(111) face of silicon with all top-layer atoms singly terminated by CH3, etch step (*Si)3Si(CH3) + H2O(g) → (*Si)2Si(CH3)(OH) + *SiH (H2O breaking the Si-Si back bond), periodic slab with a lateral area of 1.15 nm² by transition-state theory on r2SCAN+rVV10 (remark: this method missed its lab check on barriers) => log10 of the reaction rate per free site in s⁻¹ from the gas phase at 1 Torr and 25 °C -40.7, log10 of the reaction rate per free site in s⁻¹ from the gas phase at 1 Torr and 250 °C -22.4, log10 of the reaction rate per free site in s⁻¹ from the gas phase at 1 Torr and 600 °C -12.6, base-10 logarithm of the first-order rate constant in s⁻¹ for reaction of the adsorbed reactant at 25 °C -34.4
fluorinated β-Ga2O3(010), with 11.6 F per nm², ligand transfer F* + SiCl4 → Cl* + SiFCl3, which hands Cl to a top Ga atom (originally bonded to 3 F and 2 O; already with 1 Cl in place of as many F), 1.37 nm² cell by transition-state theory on rev-vdW-DF2//r2SCAN+rVV10 (remark: r2SCAN+rVV10 missed its lab check on barriers; a lower path may exist; the surface is metastable, as it has a lower form) => log10 of the reaction rate per free site (s⁻¹) from the gas at 1 Torr and 150 °C -9.2, log10 of the reaction rate per free site (s⁻¹) from the gas at 1 Torr and 250 °C -7.2, log10 of the reaction rate per free site (s⁻¹) from the gas at 1 Torr and 350 °C -5.8, log10 of the first-order rate constant in s⁻¹ for reaction of the adsorbed reactant at 150 °C -2.6, log10 of the first-order rate constant in s⁻¹ for reaction of the adsorbed reactant at 250 °C 0.3, log10 of the first-order rate constant in s⁻¹ for reaction of the adsorbed reactant at 350 °C 2.3
amorphous SiO2 with 4.1 OH per nm², reaction O-Si(nPr)Cl2* + H2O → O-Si(nPr)Cl(OH)* + HCl (co-reactant's ligand exchange; following O-H* + Si(nPr)Cl3 → O-Si(nPr)Cl2* + HCl; the grafted Si is bonded to one O of the surface), 1.45 nm² cell by transition-state theory on HSE06-D3(BJ)//r2SCAN+rVV10 (remark: r2SCAN+rVV10 missed its lab check on barriers; a lower path may exist; one patch of a glass that a learned potential made) => log10 of the reaction rate per free site in s⁻¹ from the gas at 1 Torr and 100 °C -4.4, log10 of the reaction rate per free site in s⁻¹ from the gas at 1 Torr and 200 °C -3.2, log10 of the reaction rate per free site in s⁻¹ from the gas at 1 Torr and 300 °C -2.4, log10 of the reaction rate per free site in s⁻¹ from the gas at 1 Torr and 400 °C -1.9, log₁₀ of the first-order rate constant for reaction from the adsorbed state, in s⁻¹, at 100 °C 0.1, log₁₀ of the first-order rate constant for reaction from the adsorbed state, in s⁻¹, at 200 °C 2.5
Si(001)-(2×1):H, reaction BCl3(g) + H* → BCl2* + HCl(g) (exchange with a surface group; the two bonds swap partners) at a surface Ge atom next to Ge, 2.36 nm² slab cell by transition-state theory on HSE06-D3(BJ)//r2SCAN+rVV10 (remark: not checked against measurements) => log10 of the reaction rate per free site in s⁻¹ from the gas at 1 Torr and 400 °C -5.7, log10 of the reaction rate per free site in s⁻¹ from the gas at 1 Torr and 600 °C -3.8, log10 of the reaction rate per free site in s⁻¹ from the gas at 1 Torr and 800 °C -2.5, log10 of the reaction rate per free site in s⁻¹ from the gas at 1 Torr and 1000 °C -1.6, log₁₀ of the first-order rate constant for reaction from the adsorbed state, in s⁻¹, at 400 °C 2.4, log₁₀ of the first-order rate constant for reaction from the adsorbed state, in s⁻¹, at 600 °C 4.7
(10-10) face of AlN with one F adsorbed on each topmost Al site and one H on each topmost N site, etch step *NH + HBr(g) → Br (on 1 Al) + *NH-H (HBr splitting its H-Br bond), periodic slab with a lateral area of 0.93 nm² by transition-state theory on r2SCAN+rVV10 (remark: not checked against measurements) => log10 of the reaction rate per free site in s⁻¹ from the gas phase at 1 Torr and 25 °C -29.4, log10 of the reaction rate per free site in s⁻¹ from the gas phase at 1 Torr and 250 °C -15.9, log10 of the reaction rate per free site in s⁻¹ from the gas phase at 1 Torr and 600 °C -8.6, base-10 logarithm of the first-order rate constant in s⁻¹ for reaction of the adsorbed reactant at 25 °C -26.6, base-10 logarithm of the first-order rate constant in s⁻¹ for reaction of the adsorbed reactant at 250 °C -10.4, base-10 logarithm of the first-order rate constant in s⁻¹ for reaction of the adsorbed reactant at 600 °C -1.8
H-covered 4H-SiC(0001) with one adatom bound to each topmost Si, etch step (*C)3SiH + HF(g) → (*C)2SiHF + *CH (HF breaking the Si-C back bond), periodic slab with a lateral area of 0.98 nm² by transition-state theory on RPBE//r2SCAN+rVV10 (remark: r2SCAN+rVV10 missed its lab check on barriers; on the hexagonally stacked one of this polytype's two terraces) => log10 of the reaction rate per free site in s⁻¹ from the gas phase at 1 Torr and 25 °C -40.0, log10 of the reaction rate per free site in s⁻¹ from the gas phase at 1 Torr and 250 °C -21.7, log10 of the reaction rate per free site in s⁻¹ from the gas phase at 1 Torr and 600 °C -11.8
a-Si2N2O (1.7 NH2 nm⁻², 3.4 OH nm⁻², 3.4 NH nm⁻²), etch step (*NH)2(*O)SiF + H2O(g) → (*NH)(*O)SiF(OH) + *NH2 (H2O breaking the Si-N back bond), at the Si initially coordinated to one F (1.59 Å), one O (1.64 Å) and two N (1.69, 1.71 Å), cleavage of its 1.71 Å bond, 1.18 nm² surface cell by transition-state theory on HSE06-D3(BJ)//r2SCAN+rVV10 (remark: r2SCAN+rVV10 missed its lab check on barriers; its edge-sharing tetrahedra may be unusually reactive; one patch of a glass that a learned potential made; one site of one small amorphous model; the surface is metastable, as it has a lower form) => log10 of the reaction rate per free site in s⁻¹ from the gas phase at 1 Torr and 25 °C -13.6, log10 of the reaction rate per free site in s⁻¹ from the gas phase at 1 Torr and 250 °C -7.0, log10 of the reaction rate per free site in s⁻¹ from the gas phase at 1 Torr and 600 °C -3.4, base-10 logarithm of the first-order rate constant in s⁻¹ for reaction of the adsorbed reactant at 25 °C -10.6, base-10 logarithm of the first-order rate constant in s⁻¹ for reaction of the adsorbed reactant at 250 °C -0.8, base-10 logarithm of the first-order rate constant in s⁻¹ for reaction of the adsorbed reactant at 600 °C 4.5
clean Si(001)-2×1, reaction SiH2Cl2(g) → SiHCl2* + H* (dissociative adsorption; SiHCl2 goes to the P atom and H to the Si atom) at the two atoms of one dimer (bare Si and bare P), 2.36 nm² cell by transition-state theory on RPBE//r2SCAN+rVV10 (remark: r2SCAN+rVV10 missed its lab check on barriers; a lower path may exist) => log10 of the reaction rate per free site in s⁻¹ from the gas at 1 Torr and 400 °C -4.3, log10 of the reaction rate per free site in s⁻¹ from the gas at 1 Torr and 600 °C -2.9, log10 of the reaction rate per free site in s⁻¹ from the gas at 1 Torr and 800 °C -2.1, log10 of the reaction rate per free site in s⁻¹ from the gas at 1 Torr and 1000 °C -1.4